Within RPBE//rev-vdW-DF2, CO adsorbed on Ir(100) (surface cell area 1.19 nm²) is found to have an average adsorption energy per adsorbate at a coverage of 0.8 nm⁻² (negative if bound) of -1.87 eV, an average adsorption energy per adsorbate at a coverage of 3.4 nm⁻² (negative if bound) of -1.91 eV, an average adsorption energy per adsorbate at a coverage of 6.7 nm⁻² (negative if bound) of -1.92 eV, an average adsorption energy per adsorbate at a coverage of 8.4 nm⁻² (negative if bound) of -1.75 eV, an average adsorption energy per adsorbate at a coverage of 10.1 nm⁻² (negative if bound) of -1.64 eV and an average adsorption energy per adsorbate at a coverage of 11.8 nm⁻² (negative if bound) of -1.46 eV.
the splitting of the B–O bond of BF₂-OSi(OH)₃ (a molecular model of borosilicate glass) on reaction with H₃PO₄ in water (microsolvated by 3 extra waters, 1 mol/L etchant, associative route) was studied in ωB97M-V/SMD//B3LYP-D4 (remark: this method missed its lab check), where its electronic energy change on forming the intermediate adduct from the isolated reactants equals -113.0 kJ/mol.
Within PBEsol (partly with r²SCAN force constants) + T-matrix, interstitial Si in BN (F-43m) (charge +2) (remark: not checked against measurements; the defect's scattering is probably a little low; a charged defect's resonance can depend on the cell's size; from a small supercell, whose images affect the defect strongly) is found to have a frequency of the lowest phonon-scattering resonance, sharp or broad, determined from scattering phase shifts of 4.8 THz.
Within r²SCAN, the K(Sn)–Y(Sn) center in alpha-SnO (net charge 0 e) (remark: such values missed their lab check, which had only other elements) is found to have a mean initial-state Sn 3d binding energy shift of 2 atoms at 4.8 Å from the defect centre, relative to the pristine crystal of 0.07 eV, a defect-induced change in the 3d binding energy of one tin atom 4.9 Å from the center of the defect (initial-state model, relative to the perfect crystal) of -0.26 eV and a defect-induced change in the 3d binding energy of one tin atom 5.5 Å from the center of the defect (initial-state model, relative to the perfect crystal) of 0.07 eV.
A free-standing 1.11 nm thick (0001) film of MoP (P6̄m2) (7 atomic layers, Mo-terminated on both sides, ordered Cl adlayer of 5.5 atoms/nm² on the top surface, T = 300 K, transport along [112̄0], projected onto atomic spheres) was studied in r²SCAN (remark: the adsorbed atoms are so close that they probably repel and overlap), where its ballistic conductance fraction on the Cl adatoms equals 1.2 %, its fraction of the ballistic conductance carried by layer 1 from the top (Mo) equals 30.3 %, its fraction of the ballistic conductance carried by layer 2 from the top (P) equals 0.9 %, its fraction of the ballistic conductance carried by layer 3 from the top (Mo) equals 22.0 %, its fraction of the ballistic conductance carried by layer 4 from the top (P) equals 0.9 % and its fraction of the ballistic conductance carried by layer 5 from the top (Mo) equals 22.8 %.
An In atom (bonded to 5 O at 2.04 to 2.21 Å) in amorphous In-Ga oxide (In:Ga = 3:1) (defect-free, quenched sample 8) was studied in LAK on r²SCAN geometries (remark: such values missed their lab check, which had only other elements; a learned potential made the glass; the sign means little, as η is near 1), where its C_Q(¹¹⁵In) equals -185 MHz.
Within HSE06 ΔSCF on r²SCAN+rVV10 geometries, a C atom (bonded to 3 F and C; one of 2 alike) of intact adsorbed hexafluoroacetylacetone (enol) on clean (111) surface of Cu₂O (adsorbate coverage of 0.81 per nm²) (remark: not checked against measurements; another termination may be more stable; the surface is metastable, as it has a lower form; includes a rearrangement of the slab; at best metastable, as a reacted form is lower; less sure, as electrons probably drifted into a level that the hole pulls down) is found to have a C 1s chemical shift relative to C bonded to 3 F and C in gas-phase Hhfac, mean of 2 such atoms of -2.05 eV.
the reaction Sc(Me-amd)Cp2* → Sc(CH3NC(CH3)NCH2)Cp2* + H* on Al/Sc-terminated Al3Sc(111) precovered with 10.3 Sc per nm² (2.03 nm² cell, Me-amd: N,N'-dimethylacetamidinate) was studied in harmonic transition-state theory on optB88-vdW//rev-vdW-DF2 (remark: the same calculation in rev-vdW-DF2 missed its lab check on clean surfaces' barriers; may be too fast, as any rise to the separated fragments isn't counted; further bonds break past the saddle), where its log10 of the reaction probability per gas-surface collision at 300 °C equals 0.0.
Os(C) in C (Fd3̄m) (charge -1, spin 1/2, about C3v symmetry, nucleus: C with 4 C at 1.49 to 1.56 Å, 2.7 Å from the atom with the most spin, mean of 3 alike) was studied in r²SCAN on HSE06 geometries, where its net spin within the atom's Voronoi cell equals 0.018 electrons.
Zn-site W near the a-Al₂O₃/a-InGaZn₄O₇ interface (2.7 Å into the a-InGaZn₄O₇ from interface 1) was studied in r²SCAN (remark: one site in one model; shallow levels aren't counted), where its most stable charge state over the full E_F range of the a-InGaZn₄O₇ bandgap equals 4 e.
Within r²SCAN-D4//ωB97X-D3(BJ), the gas-phase protolysis Pt(MeCp)(CH3)3 + (CH3)2NNH2 → Pt(CH3N(CH3)NH)(MeCp)(CH3)2 + CH4 (remark: the same calculation in ωB97M-V missed its lab check on activation energies) is found to have an enthalpy of activation at 298 K (singlet pathway, from separated reactants) of 164.2 kJ/mol.
Cu in place of one N atom 4.3 Å below the TiN(100) surface was studied in rev-vdW-DF2 (remark: this method missed its lab check on pure metals; run without spin, though it may be magnetic), where its substitution energy E_sub, Cu on N site, μ_Cu = μ(bulk Cu), μ_N = μ(NH₃, gas) − 3/2 μ(H₂) equals 5.50 eV.
Within r²SCAN on HSE06 geometries, Cd on Si's site in alpha-quartz SiO2 (P3221) (charge -1, spin 1/2, about C1 symmetry) is found to have a total spin population on the Cd atoms of 0.00 electrons, a total spin population on the O atoms of 1.01 electrons and a total spin population on the Si atoms of -0.01 electrons.
Within PBEsol on HSE06 geometries, the La(Zr)–Hᵢ center in ZrSiO₄ (I4₁/amd) (charge +1, spin 1/2, about C1 symmetry, nucleus: La with 8 O at 2.29 to 2.58 Å, part of the defect, 2.58 Å from the atom with the most spin) (remark: this charge is never the stable one; the isotropic part lacks core polarization) is found to have a ¹³⁹La isotropic hyperfine coupling constant of -12.0 MHz and a lanthanum-139 axial hyperfine parameter b (with A∥ = a + 2b) of 21.9 MHz.
Within r²SCAN+rVV10//rev-vdW-DF2, the reaction HCOOH* → COOH* + H* on Ru(0001) precovered with 3.1 Me-amd per nm² (1.59 nm² cell, Me-amd: N,N'-dimethylacetamidinate) (remark: the same calculation in rev-vdW-DF2 missed its lab check on clean surfaces' barriers; it binds differently on the clean surface; the clean surface's cell may differ in width) is found to have a change in apparent activation energy relative to the clean surface, both measured from the gas phase of 0.52 eV.
Within HSE06-D3(BJ)//r²SCAN+rVV10 with a ωB97M-V cluster correction, the etch step (*Ge)SiH2(OH) + HCl(g) → *GeH + SiH2Cl(OH)(g) (HCl breaking the last Si-Ge back bond) on H-terminated Ge(111) (one H per surface Ge atom) (1.25 nm² surface cell) (remark: r2SCAN+rVV10 missed its lab check on barriers) is found to have an activation barrier relative to the adsorbed reactants of 1.53 eV, a ΔE‡ measured from the separated reactants of 1.23 eV and an E(TS) − E(adsorbed products) of 2.13 eV.
Within r²SCAN, AlSb (F4̄3m) (pure shear stress on the (111) plane in the [11̄0] direction) (remark: not checked against measurements) is found to have a γ_eng at τ_peak of 31.5 %.
Within HSE06 ΔSCF on r²SCAN+rVV10 geometries, a C atom (bonded to 3 H and C; C-C 1.51 Å; one of 3 alike) of intact adsorbed Si(OEt)4 on fluorinated monoclinic HfO2(-111), with 18.3 F per nm² (coverage 0.76 per nm²) (remark: its lab check passed, but had no case like this; the surface is metastable, as it has a lower form; a bond of the surface opens) is found to have a C 1s core-level binding energy (CLBE, from the surface's pre-adsorption vacuum level, aligned to one measured peak) of 291.99 eV.
Within LAK on r²SCAN geometries, a Ga atom (bonded to 4 O at 1.82 to 1.89 Å) in a-GaZnO (Ga:Zn = 5:1) (sample 8, generated by quenching, no defect introduced) (remark: such values missed their lab check; a learned potential made the glass) is found to have a ⁷¹Ga quadrupolar coupling constant C_Q of 14.0 MHz.
Within HSE06, Nb(Ga) in zinc blende GaAs (total magnetic moment 1 μB for q = +1 and 2 μB for q = 0) (remark: such values missed their lab check) is found to have an emission bandwidth at 0 K for electron capture by a center of charge +1 of 0.12 eV and a PL FWHM (0 K, hole capture, initial charge 0) of 0.11 eV.
An O atom (bonded to 3 Ga; 3.68 Å from the defect) at an O vacancy (charge +2; the missing O was bonded to 3 Ga; nearest metals Ga at 1.4 Å, Ga at 2.0 Å, Ga at 2.3 Å, Ga at 2.7 Å and Ga at 3.3 Å) in Ga₂O₃ in the amorphous state was studied in LAK on r²SCAN geometries (remark: such values missed their lab check; a learned potential made the glass), where its ¹⁷O quadrupolar coupling constant C_Q equals 5.11 MHz.
an O vacancy near the interface of Al2O3 on GaN(0001) (1.7 Å into the amorphous Al2O3 from interface 2, the N face, (000-1), of GaN against Al2O3, total charge +1, reaction: H in the O vacancy → the vacancy + H on a nearby anion) was studied in HISS (remark: one path at one site in one model; an end point may not be fully relaxed; more than one step, with one saddle converged; not checked against measurements), where its forward barrier height equals 3.09 eV.
The reaction H2S(g) → S(surface) + H2(g) on initially unpassivated copper (100) surface with sulfur adsorbed to an areal density of 3.9 atoms/nm² (1.01 nm² surface cell) was studied in r²SCAN+rVV10 (remark: this method missed its lab check), where its integral reaction energy at this coverage, averaged from zero coverage equals -2.08 eV.
An In atom (bonded to 5 O and 1 H; to 5 O without the defect; 2.18 Å from the defect) at an O vacancy with one H 2.5 Å away (charge -1; as H on metal; the missing O was bonded to 3 In; the metals nearest to the vacant site are In at 1.7 Å, In at 2.0 Å, In at 2.5 Å, In at 3.3 Å and In at 4.0 Å) in amorphous In2O3 was studied in LAK on r²SCAN geometries (remark: such values missed their lab check, which had only other elements; a learned potential made the glass; it may ionize in a larger cell; metals trap two of the electrons, and in HSE06 such forms are almost never as stable as charge +1), where its C_Q(¹¹⁵In) equals -130 MHz.